Computed values

We ran PBEsol on Pb8S5SeTe2 [P2/m] (+1.5% uniaxial strain along [001]) and found that its calculated electronic band gap is 0.0 eV.
When monoclinic Co₃Sn₄ [C2/m] (treated as non-magnetic) is calculated with r²SCAN, the DOS within ~0.4 eV of EF is 0.919 states/eV per atom.